Computed values

When a surface O atom (bonded to 4 La; 1.0 Å below the adsorbate-free surface's top heavy atom) beside the adsorbed product of the step Hf(NMe2)4 → Hf(NMe2)3* + NMe2* on hexagonal La2O3 with a bare (0001) surface (0.83 nm⁻² coverage) is calculated with HSE06 ΔSCF on r2SCAN+rVV10 geometries (remark: its lab check passed, but had no case like this; the substrate's O line converged slowly; the product may have lower forms; a little less sure, as it converged slowly), the O 1s BE shift from the substrate signal is -0.15 eV.
We ran PBEsol on HSE06 geometries on a N interstitial defect in beta-SiC (3C structure, defect charge +2, spin state S = 1/2, approximate point group C_2v) and found that its combined contribution of all carbon atoms to the net spin magnetisation is 0.39 electrons, its combined contribution of all nitrogen atoms to the net spin magnetisation is 0.41 electrons and its combined contribution of all silicon atoms to the net spin magnetisation is 0.20 electrons.
We ran transition-state theory on RPBE with r2SCAN+rVV10's prefactor on a single W adatom on the W_0.75Cu_0.25 surface alloy on W(110) (alloyed in the top layer only) (remark: not checked against measurements; the added element's arrangement is assumed; the prefactor is assumed, and may be tenfold off) and found that its exchange frequency per pathway with a surface atom at 25 °C is 0.00027 s⁻¹, its exchange frequency per pathway with a surface atom at 100 °C is 0.44 s⁻¹, its exchange frequency per pathway with a surface atom at 250 °C is 2000 s⁻¹ and its exchange frequency per pathway with a surface atom at 400 °C is 210000 s⁻¹.
When rhenium substituting for molybdenum next to one hydrogen adatom in free-standing monolayer 2H-MoTe2 is calculated with dielectric-dependent range-separated hybrid r2SCAN (remark: the same atoms are lower as another defect; such values missed their lab check), the acceptor ionization energy (0/-1) is 1.51 eV, the Ec − ε(0/-1) is 0.39 eV and the vacuum-referenced (0/-1) charge transition level is -3.89 eV.
When the reaction hfac* + HCOOH* → Hhfac* + HCOO* on Ir(111) (Hhfac: hexafluoroacetylacetone (enol), hfac: hexafluoroacetylacetonate) is calculated with harmonic transition-state theory on r2SCAN+rVV10//rev-vdW-DF2 (remark: the same calculation in rev-vdW-DF2 missed its lab check on barriers; a lower minimum lies just before the saddle), the log₁₀(k1/s⁻¹), forward step, per site with θ = 1 for each adsorbed reactant, T = 200 °C is 13.0, the log₁₀(k1/s⁻¹), forward step, per site with θ = 1 for each adsorbed reactant, T = 300 °C is 12.9 and the log₁₀(k1/s⁻¹), forward step, per site with θ = 1 for each adsorbed reactant, T = 400 °C is 12.9.
When the V_O+H complex in a-InZnO with In:Zn = 1:1 (total charge 0, r(H–Zn) = 1.77 Å, r(H–In) = 1.84 Å, r(H···O) = 2.38 Å to the nearest O) is calculated with r2SCAN meta-GGA (remark: a learned potential made the glass), the H Bader charge is -0.43 e.
We ran r2SCAN ΔSCF on r2SCAN+rVV10 geometries on a surface Al atom (bonded to 3 O, and to O of the adsorbate; 0.4 Å above the adsorbate-free surface's top heavy atom) beside adsorbed atomic O on clean α-Al2O3(0001) (0.73 nm⁻² coverage) and found that its Al 2p3/2 BE shift from the substrate signal is 0.26 eV, its initial-state term of ΔEB(Al 2p3/2) relative to the substrate line is -0.24 eV and its relaxation contribution to the Al 2p3/2 chemical shift with respect to the substrate peak is 0.50 eV.
When the gas-phase dissociative ionization e⁻ + Te(NMe2)(OH) → Te(OH) + NMe2⁺ + 2 e⁻ is calculated with ωB97M-V//ωB97X-D3(BJ) (remark: not checked against measurements; a ground state's spin is unsure; the ion is taken intact, though it has a lower isomer), the thermodynamic energy threshold E_thr at 0 K is 10.76 eV.